DFT results

compound & space group & theory & result \\
\hline
Y2ScPdO & P4/mmm & r2SCAN & NN Sc–O separation 2.09 Å; NN Y–O separation 2.40 Å; NN Y–Pd separation 3.18 Å \\
Y2Ni3Al5 & No. 36 & r2SCAN & average QTAIM atomic volume of Y 14.9 Å³; average QTAIM atomic volume of Ni 24.9 Å³; average QTAIM atomic volume of Al 12.0 Å³ \\
ZrTi2Fe & P4/mmm & r2SCAN & unscreened plasma frequency 4.28 eV; vF,rms 3.21 ×10⁵ m/s; figure of merit ρ0λ 9.25 ×10⁻¹⁶ Ω m²; plasma frequency along the direction where it is lowest 3.45 eV; plasma frequency along the direction where it is highest 4.64 eV; electrical resistivity times electron mean free path (ρ·λ) for transport along the best axis 8.08 ×10⁻¹⁶ Ω m² \\
Na2MgPdH6 & No. 123 & r2SCAN & V/N 10.2 Å3/atom \\
KSrBiCl6 & No. 163 & r2SCAN+rVV10 & formation energy from the elements -2.02 eV/atom \\
ordered Ga0.5Al0.5N & No. 156 & r2SCAN & average net Bader charge per Ga atom 1.65 e; average net Bader charge per Al atom 2.48 e; average net Bader charge per N atom -2.07 e \\
Cs2V4O9 & No. 84 & r2SCAN+U & V/N 16.7 Å3/atom \\
Ba2MgIr4Si4 & No. 63 & r2SCAN & average interband contribution to Im(ε) in the 800–2500 nm range 20 \\
Sc8CO3N3 & No. 166 & r2SCAN & NN Sc–C separation 2.20 Å; NN Sc–N separation 2.21 Å; NN Sc–O separation 2.27 Å \\
NbNi2Zn2 & No. 65 & r2SCAN & imaginary part of the dielectric constant due to interband transitions at 0.5 eV 53; imaginary part of the dielectric constant due to interband transitions at 0.75 eV 57; imaginary part of the dielectric constant due to interband transitions at 1 eV 52; imaginary part of the dielectric constant due to interband transitions at 1.25 eV 41; imaginary part of the dielectric constant due to interband transitions at 1.5 eV 32; imaginary part of the dielectric constant due to interband transitions at 2 eV 20 \\
Ti2PdPt2 & No. 127 & r2SCAN & NN Ti–Pt separation 2.54 Å; NN Pd–Pt separation 2.86 Å \\
Sc4Mg5Zr & P4/mmm & r2SCAN & ρλ product along the least favorable axis 28.6 ×10⁻¹⁶ Ω m² \\
Y2Ga3Ge2 & No. 12 & r2SCAN & EFG Vzz (Y) 1.68 ×10²¹ V/m²; η of the EFG at Y 0.74; EFG Vzz (Ge) 6.98 ×10²¹ V/m²; η of the EFG at Ge 0.66; Ge NQCC (absolute value) 33.1 MHz; highest NQR transition frequency for Ge 5.31 MHz \\
FrB3H8 & No. 63 & r2SCAN+rVV10 & NN B–H separation 1.20 Å; NN Fr–H separation 2.99 Å \\
BaLaCuRuO6 & No. 1 & r2SCAN & bulk modulus B 146 GPa \\
Y6PTe3S2 & No. 12 & r2SCAN+rVV10 & V/N 25.1 Å3/atom \\
LiSr2Fe2N3 & C2/c & r2SCAN & largest sphere-integrated spin magnetisation 2.44 μB; ΔE (lowest non-altermagnetic order minus lowest altermagnetic order) -314 meV per magnetic atom \\
Tl4AgZn3F12 & Im-3m & r2SCAN & splitting between the top valence band and the next same-spin band 0.22 eV \\
Ba2NpRuO6 & Fm-3m & r2SCAN+U & Ba 5p orbital occupancy per atom 5.9; EF-referenced center of mass of the occupied Ba 5p partial DOS -13.05 eV; Np 6d orbital occupancy per atom 1.6; EF-referenced center of mass of the occupied Np 6d partial DOS -4.79 eV; Np 5f orbital occupancy per atom 3.8; EF-referenced center of mass of the occupied Np 5f partial DOS -2.02 eV \\
Bi3O4Cl & No. 123 & r2SCAN & basal-plane hole effective mass 2.3 m0 \\
Y2IrCu & Fm-3m & r2SCAN & Fermi-level density of states 0.57 per eV per atom \\
Rb2AgCrS4 & No. 70 & r2SCAN+rVV10 & splitting between the top valence band and the next same-spin band 0.00 eV \\
NbP2Se6 & P1 & r2SCAN+rVV10 & modulus of rigidity (G) 14.4 GPa; Young's modulus E 35.0 GPa; negative ratio of transverse to axial strain 0.21; density ρ 4.52 g/cm³; bulk modulus under hydrostatic loading 17.6 GPa; universal anisotropy index A^U 1.7 \\
CsAs4O6I & No. 191 & r2SCAN+rVV10 & electron DOS mass mde 0.47 m0; effective density of states for electrons at T = 300 K 8.1e+18 cm⁻³; energy separation to the next conduction band 0.10 eV; hole effective mass 0.98 m0; hole density-of-states effective mass 3.5 m0; Nv at 300 K 1.7e+20 cm⁻³ \\